DFT results

GeSSe in P-3m1, (0001)-plane biaxial strain: +0.75% by PBE+D3(BJ) → lattice strain perpendicular to the (0001) planes -0.676 %
wurtzite GaP in P63mc, -1.5% biaxial strain in the (0001) plane by DFT (PBE) → lattice strain perpendicular to the (0001) planes 0.535 %
Cd4S3Se in R3m, (0001)-plane biaxial strain: +2% by DFT (PBE) → lattice strain perpendicular to the (0001) planes -1.618 %
Sn4CuAu3 in P-3m1, (0001)-plane biaxial strain: -2% by DFT (PBE) → lattice strain perpendicular to the (0001) planes 1.531 %
Zr3STe5 in P3m1, -2% biaxial strain in the (0001) plane by PBE+D3(BJ) → lattice strain perpendicular to the (0001) planes 1.228 %
W3HfS8 in P-6m2, (0001)-plane biaxial strain: -2% by PBE+D3(BJ) → lattice strain perpendicular to the (0001) planes 0.572 %
GaInSb2 in P3m1, (0001)-plane biaxial strain: -2% by DFT-LDA → lattice strain perpendicular to the (0001) planes 1.006 %
rhombohedral YOF in R-3m, +1.2% biaxial strain in the (0001) plane by DFT (PBEsol) → lattice strain perpendicular to the (0001) planes -1.125 %